{"formula": "K2LiGaF6", "sg": "Fm-3m", "xc": "MS2", "remark": "doubtful: it includes the strain energy of another functional's geometry", "formation energy [eV/atom]": -2.78}
{"formula": "Na2InAsI6", "sg": "R3", "xc": "HSE", "formation energy [eV/atom]": -0.79}
{"formula": "In2BiSbSe4", "sg": "P2/m", "xc": "r2SCAN+SOC", "volume [Å³/atom]": 27.3}
{"formula": "Au2SbSe", "sg": "Cm", "xc": "r²SCAN", "density of states within about 0.4 eV of the Fermi level [states/eV per atom]": 0.368, "highest zone-centre vibration of the computed cell [cm⁻¹]": 148.3}